At the rSCAN level, body-centered cubic nickel (remark: doubtful: it includes the strain energy of another functional's geometry) shows an E − E_fcc of 121.2 meV/atom.
At the r2SCAN level, hcp silver in P63/mmc, hexagonal (remark: doubtful: it includes the strain energy of another functional's geometry) shows an E − E_fcc of -1.71 meV/atom.